Calculated properties

formula & functional & remark & per-path rate constant for hopping in the lowest-barrier direction at 25 °C [s⁻¹] & per-path rate constant for hopping in the lowest-barrier direction at 100 °C [s⁻¹] \\
\hline
adsorbed Y monomer on clean θ-TaN(0001) (Ta-terminated) & transition-state theory on r2SCAN+rVV10 with rev-vdW-DF2's prefactor & this method missed its lab check on barriers; the program warned about an electronic state; the slab's magnetism may be an artefact & 1.5e+10 & 3.8e+10 \\